Calculated properties

| crystal | symmetry | method | result |
|---|---|---|---|
| rhombohedral GeI8Rb3Tl3 | R-3m, no. 166 | r2SCAN+rVV10 | zz component of the Rb electric-field-gradient tensor in its principal axis system 2.20 ×10²¹ V/m²; Rb quadrupolar asymmetry parameter η_Q 0.56; unsigned quadrupole coupling constant (QCC) of Rb 7.12 MHz; highest nuclear quadrupole resonance frequency of rubidium 3.74 MHz; zz component of the Tl electric-field-gradient tensor in its principal axis system 4.55 ×10²¹ V/m²; Tl quadrupolar asymmetry parameter η_Q 0.92 |
| trigonal F6FrHgNa | P312, no. 149 | r²SCAN | zz component of the F electric-field-gradient tensor in its principal axis system 20.3 ×10²¹ V/m²; F quadrupolar asymmetry parameter η_Q 0.06 |
| orthorhombic AsFeTi | Pnma, no. 62 | r²SCAN | zz component of the Ti electric-field-gradient tensor in its principal axis system -1.42 ×10²¹ V/m²; Ti quadrupolar asymmetry parameter η_Q 0.33; unsigned quadrupole coupling constant (QCC) of Ti 8.50 MHz; highest nuclear quadrupole resonance frequency of titanium 1.80 MHz; zz component of the Fe electric-field-gradient tensor in its principal axis system -2.18 ×10²¹ V/m²; Fe quadrupolar asymmetry parameter η_Q 0.52 |
| orthorhombic CsMgRbSn | Amm2, no. 38 | r²SCAN | zz component of the Cs electric-field-gradient tensor in its principal axis system -4.70 ×10²¹ V/m²; Cs quadrupolar asymmetry parameter η_Q 0.25; unsigned quadrupole coupling constant (QCC) of Cs 0.390 MHz; highest nuclear quadrupole resonance frequency of cesium 0.083 MHz; zz component of the Rb electric-field-gradient tensor in its principal axis system -2.48 ×10²¹ V/m²; Rb quadrupolar asymmetry parameter η_Q 0.29 |
| C12H16Cl2N4Ni | P21/c | r2SCAN+rVV10 | zz component of the Ni electric-field-gradient tensor in its principal axis system 6.88 ×10²¹ V/m²; Ni quadrupolar asymmetry parameter η_Q 0.13; unsigned quadrupole coupling constant (QCC) of Ni 26.9 MHz; highest nuclear quadrupole resonance frequency of nickel 13.5 MHz; zz component of the Cl electric-field-gradient tensor in its principal axis system 6.41 ×10²¹ V/m²; Cl quadrupolar asymmetry parameter η_Q 0.07 |
| Ni3Sn2Se2 | R-3m | r²SCAN | zz component of the Ni electric-field-gradient tensor in its principal axis system 1.30 ×10²¹ V/m²; Ni quadrupolar asymmetry parameter η_Q 0.19; unsigned quadrupole coupling constant (QCC) of Ni 5.08 MHz; highest nuclear quadrupole resonance frequency of nickel 2.56 MHz; zz component of the Se electric-field-gradient tensor in its principal axis system -0.38 ×10²¹ V/m²; Se quadrupolar asymmetry parameter η_Q 0.00 |
| Fr2KInSb2 | Ibam | r2SCAN+rVV10 | zz component of the In electric-field-gradient tensor in its principal axis system -0.50 ×10²¹ V/m²; In quadrupolar asymmetry parameter η_Q 0.52; unsigned quadrupole coupling constant (QCC) of In 9.25 MHz; highest nuclear quadrupole resonance frequency of indium 1.51 MHz; zz component of the Sb electric-field-gradient tensor in its principal axis system -25.5 ×10²¹ V/m²; Sb quadrupolar asymmetry parameter η_Q 0.16 |
| tetragonal Br2Cl2Cs2Sr | I4/mmm, no. 139 | r2SCAN+rVV10 | zz component of the Cs electric-field-gradient tensor in its principal axis system -2.03 ×10²¹ V/m²; Cs quadrupolar asymmetry parameter η_Q 0.00; unsigned quadrupole coupling constant (QCC) of Cs 0.169 MHz; highest nuclear quadrupole resonance frequency of cesium 0.036 MHz; zz component of the Sr electric-field-gradient tensor in its principal axis system 1.36 ×10²¹ V/m²; Sr quadrupolar asymmetry parameter η_Q 0.00 |